Computed values

[RPBE on r²SCAN geometries] Ta4N3 (space group I4/mmm), Ni on N's site, vacancy-ordered rock-salt structure, the lowest of the inequivalent sites (remark: not checked against measurements): E_sol(Ni) vs. bulk Ni and N2 = 4.05 eV
[r²SCAN molecular dynamics] aminated monoclinic HfO2(001), with 3.8 bridging NH2 and 3.8 bridging OH per nm², then modified (NH2 replaced by Cl: 0.9 per nm²), recoil ejection of HfCl from the surface, 17.14 eV of recoil energy imparted along the outward normal to the entire HfCl moiety, attached via 5 Hf–O bonds with its Hf lying 2.54 Å beneath the topmost atom, 1.06 nm² simulation cell, 0 K, single run (remark: may be off, as the trajectory didn't conserve energy well): potential energy change at 13.3 fs = 1.32 eV, potential energy change at 26.8 fs = 3.02 eV, potential energy change at 43.3 fs = 4.83 eV, potential energy change at 58.3 fs = 6.42 eV, potential energy change at 77.8 fs = 8.00 eV, potential energy change at 97.3 fs = 9.44 eV